DFT results

We ran r2SCAN on orthorhombic neodymium aluminate in Imma and found that its hole mass in the heaviest direction is 2.15 mₑ, its holes' distance to the next band at their edge is 0.86 eV, its holes' least distance to the next band, among the states near their edge is 0.01 eV and its distance from the holes' edge to the other spin's is 0.00 eV.

We ran r2SCAN on the (011) orthorhombic Nb3Co3CuInSn2 surface in Imm2 (without spin polarization) (remark: may be polar) and found that its surface energy is 2.11 J/m².